{"compound": "CoH(PF3)3* → CoH(PF3)2* + PF3* on Co/Si-terminated CoSi2(110)", "method": "harmonic transition-state theory on optB88-vdW//rev-vdW-DF2", "remark": "the same calculation in rev-vdW-DF2 missed its lab check on barriers", "log10 of the forward rate constant in s⁻¹ (200 °C)": 6.0, "log10 of the forward rate constant in s⁻¹ (300 °C)": 7.3, "log10 of the forward rate constant in s⁻¹ (400 °C)": 8.3, "log10 of the backward rate constant in s⁻¹ (300 °C, per site at unit coverages)": 1.6}
{"compound": "loss of one H atom from adsorbed CH3CH2I to the Mo(110) surface, leaving CH2CH2I* and H*, at a C6H6 precoverage of 1.7 per nm²", "system": "1.75 nm² cell", "method": "harmonic transition-state theory on r²SCAN+rVV10//rev-vdW-DF2", "remark": "the same calculation in rev-vdW-DF2 missed its lab check on clean surfaces' barriers; the saddle is mainly another motion than the bond's breaking; may be too fast, as any rise to the separated fragments isn't counted; a reactant or product has no intact minimum; further bonds break past the saddle", "log10 of the forward rate constant in s⁻¹ (200 °C)": 13.0, "log10 of the forward rate constant in s⁻¹ (300 °C)": 13.1, "log10 of the forward rate constant in s⁻¹ (400 °C)": 13.1}